DFT-r2SCAN run on Ag2FeSnS4 (space group Fmm2, orthorhombic), -1% biaxial strain in the (001) plane finished: net moment = 0.00 μB per atom
vdW-DF2 run on CsOsBr6 (space group R-3m, rhombohedral), at 1 GPa finished: net moment = 0.38 μB per atom